Simulation summary

compound, symmetry, system, functional, result
tetrataenite (FeNi), -, "(110) face, 7.0 Å slab", GGA-PBEsol, electronic DOS in a window of about ±0.2 eV centered on the Fermi energy 1.038 states/eV per atom; near-E_F spin polarization -71.64 %; maximum local spin moment 2.891 Bohr magnetons
Pt2Ag3, P4_2/m, -, r²SCAN, electronic DOS in a window of about ±0.2 eV centered on the Fermi energy 0.447 states/eV per atom
NbBSe, R-3m, -, MS-PBEl, electronic DOS in a window of about ±0.2 eV centered on the Fermi energy 0.223 states/eV per atom
Sc3Zn2In, P4/mmm, -, LDA, electronic DOS in a window of about ±0.2 eV centered on the Fermi energy 0.831 states/eV per atom
Zr3In, -, "(0001) film, about 10 Å thick, with Pb for the outermost In", v2-sregTM, electronic DOS in a window of about ±0.2 eV centered on the Fermi energy 1.272 states/eV per atom
CaScB4, P6/mmm, "(11-20) face, 4.8 Å slab", GGA-PBEsol, electronic DOS in a window of about ±0.2 eV centered on the Fermi energy 0.827 states/eV per atom
CuAl4, R-3m, "(10-11) surface, 9.7 Å film", HISS, electronic DOS in a window of about ±0.2 eV centered on the Fermi energy 0.238 states/eV per atom
Y2PdGe, P2_1/m, "(100) face, 10.8 Å slab", GGA-PBEsol, electronic DOS in a window of about ±0.2 eV centered on the Fermi energy 0.372 states/eV per atom